Q: What does PET-OMAD-S (machine-learned potential) give for KTlPb2Br6 in R3?
A: The lowest optical phonon frequency at Γ (imaginary shown as negative) is 30.51 cm⁻¹.